According to harmonic transition-state theory on optB88-vdW//rev-vdW-DF2, Ir(CH2CHCH2)(CO)3(ads) → Ir(CH2CCH2)(CO)3(ads) + H(ads) on Ir(211) at a CO precoverage of 7.7 nm⁻² (1.82 nm² cell) (remark: the same calculation in rev-vdW-DF2 missed its lab check on clean surfaces' barriers; an adsorbed state may be short-lived; it may split as it lands; may be too fast, as any rise to the separated fragments isn't counted) has a log10(kf/s⁻¹) at 200 °C of 13.0, a log10(kf/s⁻¹) at 300 °C of 13.1 and a log10(kf/s⁻¹) at 400 °C of 13.1.
According to harmonic transition-state theory on optB88-vdW//rev-vdW-DF2, AlH(CH3)* dissociation into AlH* and CH3* on the Al/Ru-terminated RuAl(110) surface (remark: the same calculation in rev-vdW-DF2 missed its lab check on barriers) has a log10(kf/s⁻¹) at 200 °C of -4.0, a log10(kf/s⁻¹) at 300 °C of -1.3, a log10(kf/s⁻¹) at 400 °C of 0.6 and a common logarithm of the rate constant of the back reaction in s⁻¹ per site, at 300 °C and unit coverages of 6.1.
According to harmonic transition-state theory on rev-vdW-DF2, the reaction Rh(CH2CHCHCH2)(Cp)* → Rh(CH2CHCHCH2)* + (Cp)* on Rh(100) (remark: this method missed its lab check on barriers; an adsorbate's ring lies on the surface, and has nearly left its metal; it probably has a faster way to split) has a log10(kf/s⁻¹) at 200 °C of 4.9, a log10(kf/s⁻¹) at 300 °C of 6.3 and a log10(kf/s⁻¹) at 400 °C of 7.3.
At the harmonic transition-state theory on optB88-vdW//rev-vdW-DF2 level, the reaction Mo(C6H6)2* + O* → Mo(cyclo[CCHCHCHCHCH])(C6H6)* + OH* on Mo(110) precovered with 9.1 O per nm² (1.75 nm² cell) (remark: the same calculation in rev-vdW-DF2 missed its lab check on clean surfaces' barriers; the barrier may be far too high, as the path may not begin at the reactant's lowest pose; may be too fast, as any rise to the separated fragments isn't counted) shows a log₁₀(k1/s⁻¹), forward step, per site with θ = 1 for each adsorbed reactant, T = 200 °C of -1.6, a log₁₀(k1/s⁻¹), forward step, per site with θ = 1 for each adsorbed reactant, T = 300 °C of 0.9 and a log₁₀(k1/s⁻¹), forward step, per site with θ = 1 for each adsorbed reactant, T = 400 °C of 2.7.
At the harmonic transition-state theory on rev-vdW-DF2 level, the process Hf(NH2)F3(a) → Hf(HF)(NH)F2(a) at the Hf/N-terminated HfN(100) surface (remark: this method missed its lab check on barriers; probably too high; no saddle, and the path may rise further) shows a log10(kf/s⁻¹) at 200 °C of -15.9, a log10(kf/s⁻¹) at 300 °C of -10.5, a log10(kf/s⁻¹) at 400 °C of -6.7 and a common logarithm of the rate constant of the back reaction in s⁻¹ at 300 °C of 12.2.
At the harmonic transition-state theory on rev-vdW-DF2 level, the reaction AlH(CH3)2* → AlH(CH3)* + CH3* on Al/Ir-terminated IrAl(110) precovered with 7.8 Cl per nm² (1.02 nm² cell) (remark: this method missed its lab check on clean surfaces' barriers; an adsorbed state may be short-lived; it may split as it lands; the saddle has no imaginary mode on a rigid slab; the surface itself rearranges; the layer rearranges into a higher form than its reference, and a lower one may exist; the barrier may be too low, as DFT didn't follow the whole path) shows a log10(kf/s⁻¹) at 200 °C of 4.8, a log10(kf/s⁻¹) at 300 °C of 6.0 and a log10(kf/s⁻¹) at 400 °C of 6.9.
At the harmonic transition-state theory on rev-vdW-DF2 level, the dissociation of adsorbed Ru(chd)(CO)3 into adsorbed Ru(CO)3 and adsorbed chd on Ru(10-15) (chd: 1,3-cyclohexadiene) (remark: this method missed its lab check on barriers; the barrier may be far too high, as the path may not begin at the reactant's lowest pose; it probably has a faster way to split; DFT didn't follow the whole path) shows a log10(kf/s⁻¹) at 200 °C of 0.9, a log10(kf/s⁻¹) at 300 °C of 2.8 and a log10(kf/s⁻¹) at 400 °C of 4.2.
According to harmonic transition-state theory on r²SCAN+rVV10//rev-vdW-DF2, the reaction AlCl3* → AlCl2* + Cl* on Al-terminated Al3Ta(110) precovered with 17.2 Al per nm² (1.4 nm² cell) (remark: the same calculation in rev-vdW-DF2 missed its lab check on clean surfaces' barriers; the saddle has no imaginary mode on a rigid slab; may be too fast, as any rise to the separated fragments isn't counted) has a log10(kf/s⁻¹) at 200 °C of 8.3, a log10(kf/s⁻¹) at 300 °C of 9.1, a log10(kf/s⁻¹) at 400 °C of 9.7 and a common logarithm of the reaction probability per molecule striking the surface from the gas at 300 °C of 0.0.
According to harmonic transition-state theory on optB88-vdW//rev-vdW-DF2, cleavage of acac* into CH3C(O)CC(CH3)O* and H* on Co/Si-terminated CoSi2(110) (acac: acetylacetonate) (remark: the same calculation in rev-vdW-DF2 missed its lab check on barriers) has a log10(kf/s⁻¹) at 200 °C of 7.9, a log10(kf/s⁻¹) at 300 °C of 8.9 and a log10(kf/s⁻¹) at 400 °C of 9.7.
According to harmonic transition-state theory on rev-vdW-DF2, the reaction Al(CH3CH(CH2)CH3)3Cl* + NiCl* → Al(CH3CH(CH2)CH3)2Cl* + Ni(CH3CH(CH2)CH3)Cl* on Al-terminated Ni2Al3(10-11) (remark: this method missed its lab check on barriers; the saddle is only one stage's, and another may be higher; DFT didn't follow the whole path; the saddle is mainly another motion than the bond's breaking) has a log₁₀(k1/s⁻¹), forward step, per site with θ = 1 for each adsorbed reactant, T = 200 °C of 5.3, a log₁₀(k1/s⁻¹), forward step, per site with θ = 1 for each adsorbed reactant, T = 300 °C of 6.6, a log₁₀(k1/s⁻¹), forward step, per site with θ = 1 for each adsorbed reactant, T = 400 °C of 7.5 and a common logarithm of the rate constant of the back reaction in s⁻¹ per site, at 300 °C and unit coverages of 0.7.
According to harmonic transition-state theory on r²SCAN+rVV10//rev-vdW-DF2, the elementary step CH3CH(CH3)N* → CH3C(CH3)N* + H* on the Al/Cu-terminated θ-CuAl2(101) surface (remark: the same calculation in rev-vdW-DF2 missed its lab check on barriers) has a log10(kf/s⁻¹) at 200 °C of -0.2, a log10(kf/s⁻¹) at 300 °C of 2.1, a log10(kf/s⁻¹) at 400 °C of 3.7 and a common logarithm of the rate constant of the back reaction in s⁻¹ per site, at 300 °C and unit coverages of 2.2.
At the harmonic transition-state theory on RPBE//rev-vdW-DF2 level, the reaction Al(CH3CH(CH2)CH3)2(dmap)* → Al(CH3CH(CH2)CH3)2* + dmap* on Al-terminated NiAl(100) (dmap: 1-dimethylamino-2-propoxide) shows a log10(kf/s⁻¹) at 200 °C of 11.1, a log10(kf/s⁻¹) at 300 °C of 11.6, a log10(kf/s⁻¹) at 400 °C of 12.0, a common logarithm of the rate constant of the back reaction in s⁻¹ per site, at 300 °C and unit coverages of 6.7 and a common logarithm of the reaction probability per molecule striking the surface from the gas at 300 °C of -5.3.
According to harmonic transition-state theory on r²SCAN+rVV10//rev-vdW-DF2, H transfer from adsorbed CH3CH(CH2)NC(CH3)NCH(CH3)CH3 to the Ni/Si-terminated NiSi(010) surface (unit cell with b < a < c) to give CH3CH(CH2)NC(CH2)NCH(CH3)CH3* and H* (remark: the same calculation in rev-vdW-DF2 missed its lab check on barriers) has a log10(kf/s⁻¹) at 200 °C of 6.5, a log10(kf/s⁻¹) at 300 °C of 7.6 and a log10(kf/s⁻¹) at 400 °C of 8.3.
According to harmonic transition-state theory on r²SCAN+rVV10//rev-vdW-DF2, Ni(CH2CHCH2)2* → Ni(CH2CHCH2)(CH2CHCH)* + H* over Ni-terminated δ-phase Ni2Si(100) (setting b < a < c) carrying 22.9 Ni atoms nm⁻² (1.05 nm² cell) (remark: the same calculation in rev-vdW-DF2 missed its lab check on clean surfaces' barriers; may include the slab's own magnetism; close to its periodic image, so may depend on the cell's size; an adsorbed state may be short-lived; the program warned about an electronic state; may be too fast, as any rise to the separated fragments isn't counted) has a log10(kf/s⁻¹) at 200 °C of 9.9, a log10(kf/s⁻¹) at 300 °C of 10.4 and a log10(kf/s⁻¹) at 400 °C of 10.7.
According to harmonic transition-state theory on r²SCAN+rVV10//rev-vdW-DF2, Al(CH3)3* + ZrCl4* → Al(CH3)3Cl* + ZrCl3* on the Al-terminated (110) surface of D0₂₃ ZrAl3 (remark: the same calculation in rev-vdW-DF2 missed its lab check on barriers) has a log₁₀(k1/s⁻¹), forward step, per site with θ = 1 for each adsorbed reactant, T = 200 °C of -6.6, a log₁₀(k1/s⁻¹), forward step, per site with θ = 1 for each adsorbed reactant, T = 300 °C of -3.0, a log₁₀(k1/s⁻¹), forward step, per site with θ = 1 for each adsorbed reactant, T = 400 °C of -0.5 and a common logarithm of the rate constant of the back reaction in s⁻¹ per site, at 300 °C and unit coverages of 7.3.
According to harmonic transition-state theory on r²SCAN+rVV10//rev-vdW-DF2, the reaction H2* + O* → OH* + H* on Si-terminated Mo5Si3(110) (remark: the same calculation in rev-vdW-DF2 missed its lab check on barriers; DFT didn't follow the whole path) has a log₁₀(k1/s⁻¹), forward step, per site with θ = 1 for each adsorbed reactant, T = 200 °C of 0.8, a log₁₀(k1/s⁻¹), forward step, per site with θ = 1 for each adsorbed reactant, T = 300 °C of 2.2, a log₁₀(k1/s⁻¹), forward step, per site with θ = 1 for each adsorbed reactant, T = 400 °C of 3.2 and a common logarithm of the rate constant of the back reaction in s⁻¹ per site, at 300 °C and unit coverages of 2.8.